Computed values

Within r2SCAN+rVV10, TiW (space group #141) is found to have a theoretical bandgap of 0.00 eV.